## NaBiTe2 in R-3m
evGW0 results
calculated band gap: 1.80 eV

## copper beryllium oxide CuBe15O16 in Cm, No. 8
hybrid DFT (HSE06) results
calculated band gap: 3.44 eV